Simulation summary

* 4H-SiC in P63mc, F on C's site next to Ga on Si's site, 4H polytype, charge +1, spin 1/2, on the hexagonal site of Si and the quasi-cubic site of C, about C1 symmetry: DD-PBE0 on HSE06 geometries (remark: this charge is never the stable one) total spin-up minus spin-down population of the C atoms 0.21 electrons, total spin-up minus spin-down population of the F atoms 0.12 electrons, total spin-up minus spin-down population of the Ga atoms 0.06 electrons, total spin-up minus spin-down population of the Si atoms 0.61 electrons